First-principles data

| Crystal | Case | Theory | Energy of the highest occupied state referenced to the atom-side vacuum level [eV] | Bottom empty electronic level, measured from the vacuum level on the side where the atom sits [eV] |
|---|---|---|---|---|
| one platinum atom on an unsupported, defect-free monolayer of InSe | where it lands, in a periodic sheet of 64 atoms | HSE06+rVV10 on r2SCAN+rVV10 geometries | -6.28 | -4.13 |
| one V atom on free-standing monolayer 1H-MoS2 with one Mo vacancy | where it lands, in a periodic sheet of 80 atoms | HSE06+rVV10 on r2SCAN+rVV10 geometries | -5.69 | -4.96 |
| one gallium atom on an unsupported 1T-phase PtSe2 monolayer with one selenium vacancy on the upper side | where it lands from above, in a periodic sheet of 47 atoms | r2SCAN+rVV10 | -5.26 | -5.10 |
| one bismuth atom on a suspended hexagonal BN single layer with a four-atom nanopore centred on a missing N site, its three neighbours also missing | where it lands, in a periodic sheet of 68 atoms | HSE06+rVV10 on r2SCAN+rVV10 geometries | -6.22 | -4.58 |